Calculations on P replacing Si (PSi) in HfSiO4 (space group I41/amd) with HSE06 hybrid DFT yield a trap level Et − Ev (+1/-1) of 5.68 eV and a trap depth Ec − Et (+1/-1) of 1.56 eV.